Calculated properties

orthorhombic BaHfSe3 (barium hafnium selenide) in Pnma | HSE06 | computed band-gap energy 1.06 eV
rhombohedral Rb3LaBr6 (rubidium lanthanum bromide) in R-3c | HSE06 | computed band-gap energy 5.60 eV